First-principles data

Compound & Symmetry & System & Theory & Largest on-site spin moment [Bohr magnetons] \\
\hline
Ru2Co3Ni & P3m1 & (11-20) surface, 5.2 Å film & HSEsol & 2.134 \\
monoclinic Sc2V3O8 & C2/m & (100) facet, slab thickness = 9.9 Å & DFT-HSE06 & 1.463 \\